Computed values

MoCuO4-III, F-for-O substitution (next to 1 Cu and 1 Mo), sublattice concentration 1/16 by GGA-PBEsol (remark: not the ground state) -> density of states within about 0.4 eV of the Fermi level 0.289 states/eV per atom, spin polarisation near the Fermi level -53.74 %, net spin moment of the cell 2.991 μB, largest spin moment on one atom 0.528 μB
MoTa2ZrS8 [Pmm2, no. 25], neutral antisite Mo on the Ta sublattice (site 2 of 2), periodic cell with 24 atoms by HSE -> density of states within about 0.4 eV of the Fermi level 0.156 states/eV per atom, spin polarisation near the Fermi level 32.85 %, net spin moment of the cell 2.018 μB, largest spin moment on one atom 0.367 μB
IrFe2Zr3 [P4/mmm, no. 123] by HSEsol -> density of states within about 0.4 eV of the Fermi level 0.505 states/eV per atom, spin polarisation near the Fermi level -10.74 %, largest spin moment on one atom 2.623 μB
YSi3 [I4/mmm], Ca substituting for Y (17-fold site), 1 in 8 by r²SCAN -> density of states within about 0.4 eV of the Fermi level 0.316 states/eV per atom
Al3AuY3Si2 [P31m, no. 157], neutral Au vacancy, periodic cell with 54 atoms by r2SCAN+SOC -> density of states within about 0.4 eV of the Fermi level 0.395 states/eV per atom
Ti4Ba3O9 [R-3m, no. 166], Cs-for-Ba substitution (12-fold site), sublattice concentration 1/6 by r²SCAN -> density of states within about 0.4 eV of the Fermi level 0.269 states/eV per atom, spin polarisation near the Fermi level 76.45 %, net spin moment of the cell 6.997 μB, largest spin moment on one atom 0.683 μB
Al3RhSc2YSi2 [Amm2, no. 38], neutral Sc vacancy, periodic cell with 36 atoms by SCAN+rVV10 -> density of states within about 0.4 eV of the Fermi level 0.290 states/eV per atom
TiNbMo2 [Fm-3m], neutral Mo-on-Nb antisite, 32-atom cell by GGA-PBEsol -> density of states within about 0.4 eV of the Fermi level 1.082 states/eV per atom